MACE-MPA-0 (machine-learned potential) run on BaCaAl4Pb2Si2 (#156), periodic 2/2 multilayer finished: mean atomic volume = 26 Å³ per atom
MACE-MPA-0 (machine-learned potential) run on In2Ga2P2SbAs (#25), periodic 1/1 multilayer finished: mean atomic volume = 27 Å³ per atom